Q: What does r2SCAN+rVV10//rev-vdW-DF2 give for PH2 adsorbed on Co/Si-terminated CoSi2(110) (remark: the same calculation in rev-vdW-DF2 missed its lab check)?
A: The formation energy ΔE$_{f}$ with respect to gaseous PH$_{3}$ and H$_{2}$ is -1.37 eV.

Q: What does r2SCAN+rVV10 give for the band of the wag of CH2 bonded to C and N (mixed with the umbrella of CH3 bonded to C; 4 modes per cell) at the reacting site after the step Hf(NEtMe)4 → Hf(NEtMe)3* + NEtMe* on clean p(2×2)-reconstructed Ge(100) surface with asymmetric dimers (cell area 1.3 nm²) (remark: not checked against measurements; the product may have lower forms)?
A: The out-of-plane IR intensity per cell is 5.6 km/mol.

Task: estimate the DFT-r2SCAN result for NbN (niobium mononitride) (space group Fm-3m) (constant hydrostatic P = 4 GPa, tension ∥ [111], other σ$_{ij}$ relaxed, σ and ε referenced to the state under P alone) (remark: in r2SCAN the structure is unstable, or nearly so, even before it's strained).
Answer: minimum Nb–N distance at maximum stress among atoms that are neighbors in the unstrained crystal 2.53 Å and max. Nb-N interatomic distance at max. stress (zero-strain neighbor list) 2.53 Å

Task: estimate the RPBE//rev-vdW-DF2 result for SiH3N(CH3)2 adsorbed on Ru/Si-terminated CsCl-type RuSi(110) precovered with 2.1 tmm per nm² (0.97 nm² cell, tmm: trimethylenemethane) (remark: the same calculation in rev-vdW-DF2 missed its lab check on clean surfaces; an adsorbed state may be short-lived; it may split as it lands).
Answer: E$_{ad}$ (negative = bound) -0.64 eV and coverage-induced change in adsorption energy from the clean surface (positive if weaker) 0.25 eV

Task: estimate the TASK on r2SCAN+rVV10 geometries result for a ferroelectric Pca2_1 ZrO$_{2}$(001) film sandwiched between Ti-terminated TiN(111) electrodes under short-circuit conditions (8 cation planes thick, rock-salt TiN strained to fit the film, abrupt single-domain model, polarization counted from cubic fluorite, with 1/2 N added for each outermost cation at its top interface) (remark: not checked against measurements; a band edge is near the Fermi level in r2SCAN+rVV10, so carriers may spill into the film; electrons in the film probably pin an interface's barrier).
Answer: shift in the average of the top and bottom electron barriers on switching the polarization from down to up 0.21 eV

Task: estimate the RPBE//r2SCAN+rVV10 result for the reaction Ga* + 3 F* + N2H4(g) → Ga vacancy + GaF3(N2H4)(g) at a top Ga atom (originally bonded to 5 F) on GaF$_{3}$(01-12), fivefold site (2.01 nm² surface cell) (remark: not checked against measurements).
Answer: overall reaction energy, normalised to the number of atoms removed 0.99 eV

Task: estimate the PBE0-D3(BJ)/SMD//B3LYP-D4 result for the aqueous cleavage of the Si-O bond of Si(CH3)(OH)2-OH (a cluster model of a low-k organosilicate) by OH⁻ (3 additional explicit water molecules, 1 M etchant, associative mechanism) (remark: this method missed its lab check).
Answer: Gibbs free energy barrier at 25 °C (largest rise from the reactants or any preceding minimum) 54.5 kJ mol⁻¹ and log10 of the reaction rate per bond in 1/s from the Eyring equation at 25 °C with 1 M etchant 3.3

Task: estimate the ωB97M-V/C-PCM//B3LYP-D4 result for the solution-phase Si-Si bond oxidation of Si(OH)$_{3}$-Si(SiH$_{3}$)$_{3}$ (Si cluster model, oxidizer: H$_{2}$O$_{2}$, solvent: water) (1 M etchant, +3 explicit H2O, multi-step oxidation) (remark: this method missed its lab check).
Answer: free energy of the pre-reaction complex with respect to the isolated reactants at 25 °C 20.4 kJ mol⁻¹, ΔG$_{IM}$ relative to the sum of the isolated reactants (adduct intermediate, T = 25 °C) 79.6 kJ mol⁻¹, ΔG‡ of TS2 measured from the separated reactants at 25 °C (Si–O formation with Si–Si and O–O scission and 2 H transfers) 100.1 kJ mol⁻¹ and ΔG(separated reactants → product complex) at 25 °C -500.3 kJ mol⁻¹

Task: estimate the HISS result for a vacant O site neighboring substitutional C on the O site in monoclinic gallia (O sites: CN = 4 to Ga, d$_{avg}$ = 2.01 Å, and CN = 3 to Ga, d$_{avg}$ = 1.87 Å, M = 1 μB (q = -1), 0 μB (q = -2), metastable at q = -1) (remark: one charge is never the lowest (negative U); the host also self-traps holes; from an extrapolated curve; such barriers missed their lab check, and real ones can be far lower).
Answer: hole capture barrier E$_{b}$ (classical, CCD, initial charge state q = -2) 2.23 eV

Q: What does DFT-r2SCAN give for β-Ga$_{2}$O$_{3}$:Ta (C2/m, [Ta] = 9.5×10²⁰ cm⁻³, on 2.5% of Ga sites) (periodic neutral impurity centers of C$_{1h}$ symmetry, 6 O in the first coordination shell, pristine r2SCAN lattice vectors, non-SOC calculation) (remark: not checked against measurements)?
A: The mean energy of the lowest majority-spin Ta d level in the conduction band above the valence band edge is 3.37 eV, the bottom of the lowest majority-spin Ta d level in the conduction band, above the valence band edge is 3.36 eV, the upper edge of the lowest majority-spin Ta d band in the conduction band, above the VBM is 3.43 eV, the occupancy f of the lowest Ta-d level in the CB (majority spin) is 100 % and the Ta character of the lowest majority spin Ta d-derived conduction-band level is 74 %.

Task: estimate the ωB97X-D3(BJ) result for the product complex (PC) for the ligand exchange TiHBr$_{3}$(g) + AlH$_{3}$(g) → TiH$_{2}$Br$_{2}$(g) + AlH$_{2}$Br(g) (multiplicity: singlet).
Answer: relative entropy at 298 K and 1 bar (vs. separated reactants) -139.9 J/(mol K), d(Ti–Al) of the additional bond between the reactants 2.70 Å, Mayer bond order (MBO) of the additional Ti–Al bond linking the reactants 0.47, d(Ti–H) of the additional bond between the reactants 1.81 Å, Mayer bond order (MBO) of the additional Ti–H bond linking the reactants 0.48 and net charge of the first reactant fragment from Hirshfeld population analysis -0.10 e

Task: estimate the DFT-r2SCAN result for an O atom (bonded to 2 In and 1 Ga; 2.59 Å from the defect) at an O vacancy holding one H (charge +1; as H on metal; the missing O was bonded to 2 In and 1 Ga; nearest metals Ga at 1.9 Å, In at 2.1 Å, In at 2.4 Å, Ga at 3.0 Å and In at 3.1 Å) in amorphous In-Ga oxide (In:Ga = 2:1) (remark: not checked against measurements; a learned potential made the glass; without the cell's charged background, about 0.2 eV higher per unit of positive charge; with the core hole its sign may differ).
Answer: initial-state oxygen 1s core-electron binding energy minus its mean value in the film without defects -0.12 eV and initial-state ΔBE(O 1s) vs. the same atom without the defect 0.30 eV